Calculated properties

Rb2In2As2O (space group C2/m, monoclinic) | DFT (PBEsol) | shear modulus (Hill average): 17.59 GPa | Young's modulus (Hill average): 43.59 GPa | Poisson's ratio (Hill average): 0.239 | longitudinal speed of sound in a polycrystal: 3.217 km/s | transverse speed of sound in a polycrystal: 1.884 km/s | elastic Debye temperature: 207.0 K